Calculations on Ti2Fe2Ir4CoNi3Ga4 in Fmm2 with PET-OMat-S (machine-learned potential) yield a bulk modulus of 176 GPa.
Calculations on tetragonal ZrSc2Cd in P4/mmm with r²SCAN yield an electronic DOS in a window of about ±0.2 eV centered on the Fermi energy of 0.951 states/eV per atom and a Fermi-surface average of vF of 2.586 10⁵ m/s.
Calculations on triclinic C10H6N2O4 in P-1 (pressurized to 4.5 GPa) with DD-RSH-CAM yield a calculated minimum direct band gap of 3.511 eV.
With r²SCAN, we obtain for monoclinic Hg2Cd4SeTe5 in Cm an enthalpy of formation of -0.45 eV/atom.
Calculations on NaBaVF6 in P312 with PBEsol yield an enthalpy of formation of -3.16 eV/atom.
Calculations on Y2AuPd3 in P4mm (+1% uniaxial strain along [100]) with HSE06 yield a ΔE vs. the undeformed cell of 0.419 meV atom⁻¹ and a σ (uniaxial, tension positive) of 0.643 GPa.
Calculations on hexagonal BiCdBa6Sb in P-6 with r²SCAN yield a volume of 44.6 A^3/atom.
Calculations on tetragonal Ag5ScAs in P4/mmm (fixed ScPd5As cell) with MACE-MPA-0 (machine-learned potential) yield a bulk modulus of 194 GPa.